alpha-quartz SiO2 (P3221), F on O's site next to interstitial H, charge +1, spin 1/2, about C1 symmetry, nucleus: O with 2 Si at 1.61 to 1.62 Å, 2.32 Å from the atom with the most spin; DD-PBE0 on HSE06 geometries (remark: this charge is never the stable one); isotropic hyperfine parameter a for ¹⁷O: -15.7 MHz; oxygen-17 anisotropic hyperfine constant b, defined by A∥ = a + 2b: -4.37 MHz; e²qQ/h for ¹⁷O: -5.42 MHz; Voronoi spin population of the atom: 0.022 electrons
H2O adsorbed on the clean Ta(110) surface, coverage 0.81 per nm², intact; vdW-DF2 (remark: at best metastable, as a reacted form is lower in r2SCAN+rVV10); shortest interfacial O-Ta bond, adsorbate O to substrate Ta: 2.56 Å
gas-phase reaction Mo(PF3)6 → Mo(PF3)5 + PF3; PBE0-D3(BJ) (remark: the same calculation in ωB97M-V missed its lab check); reaction enthalpy at 298 K: 188.4 kJ/mol; reaction entropy ΔS at T = 298 K and p = 1 bar: 210 J/(mol K)
phosphorus-doped SiGe (F-43m) with a dopant concentration of 3.7×10²⁰ atoms/cm³ (1.56% of the silicon replaced), ordered alloy, periodic array of neutral dopants, at the undoped r2SCAN lattice, no spin-orbit coupling; LAK on r²SCAN geometries (remark: not checked against measurements); rigid-band Fermi level above the CBM of the pristine host at the same electron density: 0.145 eV; Fermi-level DOS of the undoped crystal in the rigid-band approximation (RBA) at the same electron density n: 3.9e+21 per eV per cm³
4-layer stack of InSe in AbbA BccB CaaC AbbA stacking, sites lettered from the bottom, anions in capitals, doped by two symmetric gates, carriers at 300 K, atoms held fixed, steps are vacuum above minus below, each extrapolated to the plane midway between the outermost atoms; rev-vdW-DF2 with spin-orbit coupling (remark: the same calculation in r2SCAN+rVV10 missed its lab check); ΔV at ne = 3×10¹³ cm⁻²: -34.1 mV
e + CH2FI → I + CH2F+ + 2e (dissociative ionization, gas phase); r²SCAN-D4//ωB97X-D3(BJ); thermochemical threshold at 0 K: 11.41 eV
e + AlH3(C2H4) → H + AlH2(C2H4)+ + 2e (dissociative ionization, gas phase); PBE0-D3(BJ)//ωB97X-D3(BJ) (remark: not checked against measurements); thermochemical threshold at 0 K: 9.54 eV
Gd,Ce-codoped polar orthorhombic (Pca2_1) Hf0.5Zr0.5O2 with Gd on 6.25% and Ce on 3.12% of the cation sites and compensating vacancies on 1.56% of the O sites, stress-free, one quasi-random Zr15Hf14Gd2CeO63 cell; DFT-PBEsol (remark: not checked against measurements); unit-cell parameter a: 5.263 Å; b-axis length: 5.068 Å; c-axis lattice parameter: 5.101 Å
polar orthorhombic (Pca21) HfO2 with Sr on 3.12% of the cation sites and compensating vacancies on 1.56% of the O sites, (111) film at 0% biaxial strain, one quasi-random Hf31SrO63 cell, single domain, axis 1 the long one and 3 along the polarization as counted from fluorite; DFT-PBEsol (remark: not checked against measurements); elastic constant C11: 372 GPa; elastic constant C22: 374 GPa; elastic constant C33: 371 GPa; elastic constant C23: 124 GPa; elastic constant C13: 115 GPa; elastic constant C12: 145 GPa
B in place of Al paired with Sc in place of Al at the 180° domain wall on (21-30) in wurtzite AlN, an IDB* with a kink every 2½ cells, whose step moves those kinks, charge 0, defect at (0.333, 0.667, 0) and (-0.333, 0.333, -0.5) of the non-polar parent's cell, one defect per 82 Å² of wall; HSE06 on r²SCAN+rVV10 geometries (remark: not checked against measurements); highest overall energy barrier for domain-wall motion past the defect in the easier direction: 1.170 eV; Ea for domain-wall motion past the defect (overall, hard direction): 1.305 eV; domain-wall motion barrier without the defect, for the same wall area: 1.011 eV
amorphous MoO3 with 4.1 OH per nm² (a model of molybdenum's native oxide), reaction [C4H9S]* + MoO2Cl2 → Cl* + [C4H9S]MoO2Cl at a full inhibitor layer of butanethiol (bound by BuSH + OH* → C4H9S* + H2O; 4.1 per nm²), 1.46 nm² cell; HSE06-D3(BJ)//r²SCAN+rVV10 (remark: not checked against measurements; one patch of a glass that a learned potential made); ΔEr for non-interacting reactants going to non-interacting products: 1.87 eV
two-atom system of uncharged Ga and I in free space, lowest electronic state found, relative to the separate atoms; scalar-relativistic Hartree-Fock (remark: not checked against measurements); V(r = 0.3 Å): 9855.0 eV; V(r = 0.35 Å): 6652.1 eV; V(r = 0.4 Å): 4695.8 eV; V(r = 0.45 Å): 3308.1 eV; V(r = 0.5 Å): 2373.5 eV; V(r = 0.6 Å): 1325.7 eV
Pt (Fm-3m), substitutional vanadium dopant; RPBE (remark: the same calculation in PBEsol missed its lab check); principal value of the isotropic elastic dipole tensor, P (positive = expansive): -4.0 eV
HfSi2 (Cmcm), glide by [001] on the (010) slip plane, between atomic planes 1.55 Å apart, axes c < a < b; DFT (r2SCAN) (remark: not checked against measurements); unstable stacking energy, atoms relaxed only perpendicular to the fault plane: 1970 mJ/m²; u_max/u_slip on the γ-line, with relaxation only perpendicular to the slip plane: 0.4; theoretical shear strength from the maximum slope of the γ-surface slip path, with relaxation only perpendicular to the slip plane: 25.47 GPa
fcc Rh, Al–vacancy pair (V_Rh–Al_Rh), in the lowest form on its migration path; DFT (r2SCAN) (remark: a rival form or path lies close; the same calculation in PBEsol missed its lab check); lowest principal value of the force dipole tensor (positive when it dilates the crystal): -8.8 eV; second-largest principal component of the elastic dipole tensor (positive if the defect expands the lattice): -8.6 eV; maximum eigenvalue of the elastic dipole tensor Pij (positive = expansive): -8.4 eV
vapor-phase conversion of Pt(CH3)2 into PtH(CH3)2I via HI oxidative addition; ωB97X-D3(BJ); I···H distance for the cleaved bond in the product: 3.87 Å; product Mayer bond order for the broken iodine–hydrogen bond: 0.07; length of the newly formed Pt–I bond in the product: 2.58 Å; Pt–I Mayer bond order in the product (new bond): 0.84; length of the newly formed Pt–H bond in the product: 1.52 Å; Pt–H Mayer bond order in the product (new bond): 0.83
4H-SiC, B incorporated on the Si sublattice (B_Si), 4H polytype, hexagonal (h) Si site, charge -1, no free-carrier scattering, 1e20 defects/cm³, averaged over directions; PBEsol (partly with r²SCAN force constants) + T-matrix and Boltzmann transport (remark: the same calculation in r2SCAN missed its lab check on dopants that give free carriers); κ_lat at 300 K with the defects modeled as pure mass disorder: 365 W/m·K
two-atom system of uncharged Li and Rh in free space, lowest electronic state found, classical scattering by the repulsive part of the potential, by centre-of-mass energy; scalar-relativistic CCSD(T) (remark: not checked against measurements); momentum transfer cross-section σmt at a collision energy of 100 eV: 1.86 Å²; momentum transfer cross-section σmt at a collision energy of 300 eV: 1.00 Å²; momentum transfer cross-section σmt at a collision energy of 1000 eV: 0.444 Å²; momentum transfer cross-section σmt at a collision energy of 3000 eV: 0.175 Å²
ZnInGaO4 (R3m), Ag incorporated on the In sublattice (Ag_In); r²SCAN with HSE06 band edges (remark: a charge may not be stable); lowest charge state that is stable: -2 e
H* on Mo(111); rev-vdW-DF2; sum of net atomic Bader charges over the adsorbate: -0.44 e; ΔΦ upon adsorption (1 adsorbate per 1.2 nm²): 0.01 eV; highest harmonic wavenumber of the adsorbate: 1315 1/cm
SiH(NMe2)3 adsorbed on Si(111), with one CH3 on each top Si atom, coverage 0.87 per nm², intact; ωB97M-V//r²SCAN+rVV10 (remark: not checked against measurements); adsorption energy (negative if bound): -0.57 eV
amorphous TiO2 with 4.1×10¹⁴ OH/cm², tricarbonyl(trimethylenemethane)ruthenium adsorbed on a full inhibitor layer of bis(dimethylamino)dimethylsilane (bound by SiMe2(NMe2)2 + H* → SiC4H12N* + C2H7N; 2.0 per nm²), 1.46 nm² cell; HSE06-D3(BJ)//r²SCAN+rVV10 (remark: not checked against measurements; one patch of a glass that a learned potential made); molecular E_ads, negative for exothermic adsorption: -0.67 eV
a free-standing (100) film of 8 cation layers cut from polar orthorhombic (Pmn21) HfO2, indexed on a 3.4 × 5.1 × 3.8 Å cell, bare; HSE06 on r²SCAN+rVV10 geometries (remark: not checked against measurements); surface formation energy (mean of both faces): 1.81 J m-2; relative energy ΔE referenced to monoclinic P21/c bulk: 684.3 meV per cation; E(parent bulk) − E(monoclinic P21/c bulk): 135.6 meV per cation; absolute vacuum-level difference between the two surfaces: 0.00 eV
bare W(110), reaction Hf(NMe2)4 → Hf(NMe2)3* + NMe2* (Hf(NMe2)4 = tetrakis(dimethylamido)hafnium) at a full inhibitor layer of trimethylamine (bound by NMe3 → C3H8N* + ½ H2; 3.4 per nm²), 1.48 nm² cell; r²SCAN+rVV10 (remark: not checked against measurements; the inhibitors move aside, over an unknown barrier); E(adsorbed products) − E(separated reactants): 2.07 eV
reaction CoOF2(g) + e⁻ → CoF2⁺(g) + O⁻(g) + e⁻; ωB97M-V//ωB97X-D3(BJ) (remark: not checked against measurements; unsure, as CCSD(T) disagrees); thermochemical threshold at 0 K: 11.19 eV
Au adatom on a free-standing 1H-WSe2 monolayer containing a single top-layer Se vacancy, at the transition state for passing through; r²SCAN+rVV10; distortion energy of the sheet: 5.96 eV
bare WC(0001), ending in W, bis(ethylcyclopentadienyl)ruthenium adsorbed, 0.88 nm² cell; rev-vdW-DF2//r²SCAN+rVV10 (remark: not checked against measurements; crowded by its periodic images; the adsorbed molecule has a nearly broken bond); molecular E_ads, negative for exothermic adsorption: -3.03 eV
the aqueous cleavage of the Ti-O bond of Ti(OH)3-OTi(OH)3 (a cluster model of TiO2) by Cl⁻, 3 further explicit waters, etchant at 1 mol/L, a path on which the metal first binds the new group; r²SCAN-D4/SMD//B3LYP-D4 (remark: this method missed its lab check; includes the metal's uptake of water; the metal may hold too few waters; forms with a further bridge, which can be much lower, were left out); relative Gibbs energy of the pre-reactive complex (25 °C, separated reactants as zero): -15.2 kJ/mol; ΔG_TS1 relative to the sum of the isolated reactants (Ti–Cl bond making, T = 25 °C): 47.2 kJ/mol; Gibbs energy with respect to the infinitely separated reactants of the intermediate with the bond intact and a new group other than water coordinated to the metal at 25 °C: 29.7 kJ/mol; relative free energy of TS2 at 25 °C (Ti-O cleavage, separated reactants taken as zero): 45.2 kJ/mol; free energy of the product complex with respect to the isolated reactants at 25 °C: 29.2 kJ/mol
V–O bond cleavage in VO(OH)2-OVO(OH)2 (a cluster model of V2O5) by HF together with H3O⁺ in aqueous solution, 3 further explicit waters, etchant at 1 mol/L, its parts already together, a path on which the metal first binds the new group; r²SCAN-D4/SMD//B3LYP-D4 (remark: this method missed its lab check; includes the metal's uptake of water; the metal may hold too few waters; forms with a further bridge, which can be much lower, were left out); relative Gibbs energy of the pre-reactive complex (25 °C, separated reactants as zero): 21.3 kJ/mol; free energy of TS1 (V–F formation with H transfer) relative to the isolated reactants at 25 °C: 36.5 kJ/mol; Gibbs free energy of the first intermediate (bond intact, new non-water ligand on the metal) relative to the separated reactants at 25 °C: 0.1 kJ/mol; ΔG‡(TS2, H transfer) measured from the separated reactants at 25 °C: 27.4 kJ/mol; relative free energy of the bond-intact second intermediate bearing a new non-aqua ligand on the metal (25 °C, sum of isolated reactants set to zero): 32.7 kJ/mol; relative Gibbs energy of TS3 (V-O scission, 25 °C, separated reactants = 0): 50.3 kJ/mol
ordered PbZr0.5Ti0.5O3 (R3m), Sb incorporated on the Pb sublattice (Sb_Pb), on the 3a site with 9 O neighbours at a mean 2.77 Å; hybrid DFT (HSE06) (remark: the host's gap is unsure; this method missed its lab check); (3+/+) thermodynamic transition level above the valence band edge: 0.67 eV; (3+/+) thermodynamic transition level below the conduction band edge: 3.26 eV; (+/0) thermodynamic transition level above the valence band edge: 3.30 eV; (+/0) thermodynamic transition level below the conduction band edge: 0.63 eV
amorphous phase of In-Ga-Zn-O with 1:3:6 cation stoichiometry, O atom (bonded to 1 In, 2 Ga and 1 Zn; to 1 In and 2 Ga without the defect; 3.69 Å from the defect) at an O vacancy (charge +2; the missing O was bonded to 2 In, 1 Ga and 1 Zn; nearest metals In at 2.0 Å, Zn at 2.2 Å, Ga at 2.3 Å, In at 2.7 Å and Zn at 3.3 Å); HSE06 on r²SCAN geometries (remark: such values missed their lab check; a learned potential made the glass; includes a lasting rearrangement of the glass); C_Q (e²qQ/h) of ¹⁷O: 3.77 MHz
transformation of surface-bound Mo(NH2)F4 into surface-bound Mo(HF)(NH)F3 on the Mo/N-terminated (001) facet of β-phase Mo2N; harmonic transition-state theory on optB88-vdW//rev-vdW-DF2 (remark: the same calculation in rev-vdW-DF2 missed its lab check on barriers); decadic logarithm of the forward rate coefficient in s⁻¹ at 200 °C: -1.6; decadic logarithm of the forward rate coefficient in s⁻¹ at 300 °C: 1.0; decadic logarithm of the forward rate coefficient in s⁻¹ at 400 °C: 2.8; log10(k_−1/s⁻¹), reverse step, T = 300 °C: 9.3